* La2WO6 [P212121]: r²SCAN ν of the strongest IR band 323 cm^-1, maximum IR mode intensity 1207 km/mol, sum of IR intensities 10654 km/mol, highest infrared-active longitudinal optical mode frequency 819 cm^-1
* sodium hexanitroiridate(III) [R3̄m], p-type carriers: r2SCAN with spin–orbit coupling thermopower at 900 K for a doping level of 1e+18 cm⁻³ 802 uV/K, thermopower at 900 K for a doping level of 1e+19 cm⁻³ 604 uV/K, thermopower at 900 K for a doping level of 1e+20 cm⁻³ 405 uV/K, thermopower at 900 K for a doping level of 1e+21 cm⁻³ 204 uV/K